Computed values

| compound | method | Zr-I distance in the transition state (breaking bond) [Å] | I-Al distance in the transition state (forming bond) [Å] | magnitude of the transition state's imaginary frequency (rigid slab) [cm-1] | net Bader charge on the adsorbate in the transition state [e] | zero-point correction to the forward barrier [eV] |
|---|---|---|---|---|---|---|
| reaction ZrI4* + AlCl2* → AlCl2I* + ZrI3* on Al-terminated D023-ZrAl3(110) | rev-vdW-DF2 | 4.61 | 2.97 | 18 | -1.77 | -0.01 |